First-principles data

Task: estimate the r2SCAN meta-GGA result for the magnesium iron phosphide MgFe$_{2}$P$_{2}$ (I4/mmm).
Answer: Fe 3d partial density of states at the Fermi level per eV per Fe atom 0.41 and P 3p partial density of states at the Fermi level per eV per P atom 0.076

Task: estimate the r2SCAN meta-GGA result for RbRuO4 (I41/a).
Answer: antiferromagnetic transition temperature 14 K, T$_{MF}$ 20 K, Θ$_{CW}$ -20 K, bandwidth of the spin-wave dispersion 11 meV, spin-wave velocity along the fastest direction 5.5 km s⁻¹ and spin-wave velocity along the slowest direction 3.8 km s⁻¹

Q: What does r2SCAN meta-GGA give for Ti8VSb2 (Immm)?
A: The Drude plasma energy ħΩ_p is 1.81 eV, the RMS Fermi velocity is 1.76 ×10⁵ m/s, the resistivity–mean free path product (ρλ) is 28.9 ×10⁻¹⁶ Ω m², the plasma frequency along the direction where it is lowest is 1.38 eV, the largest intraband plasma frequency is 2.15 eV and the electrical resistivity times electron mean free path (ρ·λ) for transport along the best axis is 19.0 ×10⁻¹⁶ Ω m².

Task: estimate the r2SCAN+U result for monoclinic BaCoTe₂O₈ (C2/m).
Answer: number of 5p electrons per tellurium atom in filled states 1.4, VBM-referenced center of mass of the occupied Te 5p partial DOS -5.16 eV, number of 2p electrons per oxygen atom in filled states 5.0 and VBM-referenced center of mass of the occupied O 2p partial DOS -2.91 eV